DFT results

According to ωB97M-V//ωB97X-D3(BJ), gaseous Cr(CO)4(NH3) (name: amminetetracarbonylchromium) has a Cr(3d) character of the hole left by vertical ionisation of 68 %, an O(2p) character of the hole left by vertical ionisation of 16 %, a C(2p) character of the hole left by vertical ionisation of 12 % and a hole-orbital RMS radius (vertical ionisation) of 1.6 Å.